First-principles data

ilmenite-type magnesium metastannate [R-3, #148]; r2SCAN+rVV10; ΔEf: -2.38 eV per atom
NdMg5Pt3 [Amm2, #38]; r²SCAN; ΔEf: -0.79 eV per atom